[r2SCAN on r2SCAN+rVV10 geometries] unsupported (1̄11) nanosheet comprising 5 cationic layers of m-ZrO₂ (P21/c), with 4 NH in place of 4 O per face in a 44 Å² surface unit cell (remark: not checked against measurements; sensitive to the arrangement of H): magnitude of the vacuum-level step across the film = 0.00 eV
[PBE0-D3(BJ) on r2SCAN+rVV10 geometries] 7 at.% F-doped silica glass (SiOF) modeled as Si₃₆F₈O₆₈, one Cl2 molecule, passing through a ring of 9 Si and 9 O at one periodic cell's bottleneck, centred 2.36 Å from the nearest atom of the undisturbed structure, closest contact 2.72 Å between Cl of the gas and O of the glass (remark: not checked against measurements; the glass is a bond-switching model): gas permeation barrier, taken as the maximum insertion energy along the easiest path through the glass with respect to the free gas = 1.03 eV, overall diffusion barrier along the optimal minimum-energy path (MEP) through the glass, referenced to the lowest-energy site = 1.43 eV